Simulation summary

MgGeN2 in P3m1 by PBE (remark: doubtful: it includes the strain energy of another functional's geometry) -> formation energy -0.37 eV/atom
NiCo2Si6 in Immm by MACE-MPA-0 (machine-learned potential) -> formation energy -0.47 eV/atom
CoNi4Cu in Cm by PBEsol (remark: doubtful: it includes the strain energy of another functional's geometry) -> formation energy 0.06 eV/atom
Cu3Se2 in P-421m by PBEsol -> formation energy -0.14 eV/atom [measured: formation enthalpy -96.8 kJ/mol (298 K)]
Bi3SbSe2Te4 in Pm, 2D form, 1 layer by MACE-MPA-0+D3(BJ) (machine-learned potential) -> formation energy -0.19 eV/atom
NbVN2 in Pmm2 by r2SCAN -> formation energy -1.31 eV/atom
GeAsSe in Pnna, sheet, 1 layer by revPBE+D3(BJ) (remark: doubtful: it includes the strain energy of another functional's geometry) -> formation energy 0.03 eV/atom
wurtzite InP in P63mc by LDA -> formation energy -0.21 eV/atom [measured: InP (F-43m): formation enthalpy -88.7 kJ/mol, or -0.46 eV/atom (298 K)]